Simulation summary

crystal & symmetry & method & static ε$_r$ \\
\hline
ThOs4As12 & Im-3 & DFT (r2SCAN) & 61.7 \\
Bi4 O11 Ta2 & P$\bar{1}$, triclinic & DFT (r2SCAN) & 66.6 \\
Ba2 Hf1 S5 Zn1 & Cmc2$_1$, orthorhombic & r²SCAN and r²SCAN+rVV10 & 20.7 \\
F2 Ga2 O4 Si1 & Pnma, orthorhombic & DFT (r2SCAN) & 7.9 \\
Sr$_2$NBr (strontium nitride bromide) & R$\bar{3}$m, rhombohedral & DFT (r2SCAN) & 13.6 \\
Cu1 Dy1 O8 W2 & P$\bar{1}$, triclinic & DFT (r2SCAN) & 17.6 \\
alpha-sodium alanate & - & DFT (r2SCAN) & 8.5 \\
Ag1 O8 S2 Y1 & P2$_1$/m, monoclinic & DFT (r2SCAN) & 7.9 \\
Li6 Mo1 N4 & P4$_2$/nmc, tetragonal & DFT (r2SCAN) & 9.8 \\
half-Heusler DyNiSb & - & DFT (r2SCAN) & 19.8 \\
H1 Na1 O8 P2 Zn2 & P$\bar{1}$, triclinic & DFT (r2SCAN) & 5.7 \\
Bi2ScInO6 & R3 & DFT (r2SCAN) & 34.0 \\